First-principles data

Task: estimate the r²SCAN with the RPA's correction result for a neutral O vacancy in BaSr2MgSi2O8 [P-3m1].
Answer: energy of a vacancy of the most electronegative element with the RPA's correction 5.99 eV